Simulation summary

Crystal, Symmetry, System, Theory, Remark, Highest Γ-point phonon frequency [cm^-1]
CdCu₂GeSe₃Te, "Cm, #8", +1% uniaxial deformation along [010], DFT (r2SCAN), without LO-TO splitting, 253
InCoMn₂, "F4̄3m, #216", -, DFT (r2SCAN), not the ground state; without LO-TO splitting, 248